Simulation summary

r²SCAN+SOC run on La4BiTe3 [No. 65] (remark: doubtful: it includes the strain energy of another functional's geometry) finished: formation enthalpy = -1.71 eV atom⁻¹
DFT-PBEsol run on CaPb3 [No. 221], -3% isotropic strain within the (001) plane finished: strain energy = 9.136 meV atom⁻¹, average in-plane stress (tensile positive) = -1.769 GPa
PET-OMat-S+D3(BJ) (machine-learned potential) run on ScNaV2O7 [No. 5] (remark: without LO-TO splitting) finished: maximum zone-center phonon frequency (no LO-TO splitting) = 905 cm⁻¹
optB88-vdW run on Pt5NiAs [No. 123] finished: electronic DOS in a window of about ±0.4 eV centered on the Fermi energy = 1.085 states/eV per atom, maximum local spin moment = 0.716 μB
MN12-SX run on AsSe (arsenic monoselenide) [No. 15], under an applied pressure of 4.5 GPa finished: calculated E_g^dir = 1.698 eV
DFT-HSE06 run on Ca2FeMoO6 [No. 123], constrained to the Sr2FeMoO6 lattice (remark: doubtful) finished: calculated energy gap = 0.00 eV
DFT-PBEsol run on PdTlSe [No. 12] (remark: doubtful: it relaxed to a cell whose proportions differ from the given one's by over 8%) finished: electronic DOS in a window of about ±0.2 eV centered on the Fermi energy = 0.267 states/eV per atom
HSE03 run on Mn2FeCo [No. 44] finished: magnetic moment per atom = 2.88 μB/atom
r²SCAN+D3(BJ) run on SrPbF6 (strontium hexafluoroplumbate) [No. 148] finished: formation enthalpy = -2.98 eV atom⁻¹
DFT-r2SCAN run on Pt3O4 (platinum(II,IV) oxide) [No. 223], -0.5% strain applied along the [001] axis finished: volumetric mass density = 12.26 g/cm^3, average nearest-neighbour interatomic distance = 1.981 Å, minimum distance from O to its nearest neighbors = 1.980 Å, distance from oxygen to the furthest atom in its first coordination sphere = 1.983 Å, mean lateral strain ε_lat = 0.175 % [expt.: unstrained Pt3O4 (cubic): density 12.3 g/cm³]
DFT-r2SCAN run on ordered In0.375Ga0.5Al0.125P [No. 6] finished: calculated E_g^dir = 1.244 eV
DFT (LDA) run on FeTi2Si2 [No. 71] (remark: doubtful: it includes the strain energy of another functional's geometry) finished: formation enthalpy = -0.78 eV atom⁻¹
DFT-PBEsol run on FeCo9Ni2 [P3m1] finished: bulk elastic modulus = 234 GPa
DFT-PBEsol run on ordered CaAu5Al0.5Ga0.5 [No. 115] finished: a-axis lattice constant = 7.037 Å, cell parameter along the c axis = 5.244 Å, volumetric mass density = 13.73 g/cm^3, average nearest-neighbour interatomic distance = 2.761 Å
DFT-PBEsol run on Ga6Al2N5Sb3 [No. 160] finished: formation enthalpy = -0.26 eV atom⁻¹
DFT-PBEsol run on Co7Ni5 [No. 25] finished: a-axis lattice constant = 2.445 Å, lattice constant b = 7.357 Å, cell parameter along the c axis = 6.938 Å, volumetric mass density = 9.394 g/cm^3, average nearest-neighbour interatomic distance = 2.439 Å, minimum distance from Ni to its nearest neighbors = 2.441 Å
DFT-r2SCAN run on Ce2STeH2 [P-3m1] finished: electronic DOS in a window of about ±0.2 eV centered on the Fermi energy = 2.853 states/eV per atom, spin polarization near E_F = 99.53 %, maximum local spin moment = 0.861 μB
EAM (force field) run on Co2PtAl4 [No. 166] finished: c11 = 149.5 GPa, c12 = 97.72 GPa, c13 = 60.60 GPa, c33 = 99.51 GPa, c44 = 2.59 GPa
WC run on VO2 [Pnnm], on the lattice of MnO2 finished: calculated energy gap = 0.00 eV [expt.: unstrained VO2 (phase not stated): band gap 0.61 eV (semiconducting phase, from analysis of transport data, electrical measurements)]
DFT (LDA) run on C10H10Br2CdN6O2 [No. 2] (remark: doubtful) finished: conduction-band effective mass = 4.26 m_e
DFT-PBEsol run on ordered Ga0.25Sc0.25In0.5N [No. 119] finished: V/N = 11.5 Å³ per atom
DFT-HSE06 run on Ge2S5 [No. 12] finished: mean first-shell distance at the S site = 2.489 Å
DFT-PBEsol run on HfTiNi2Cu2In2 [I-4] finished: V/N = 15.4 Å³ per atom
DFT-r2SCAN run on Mn2PtPdNi2 [No. 123], under an applied pressure of 4 GPa finished: V/N = 13.1 Å³ per atom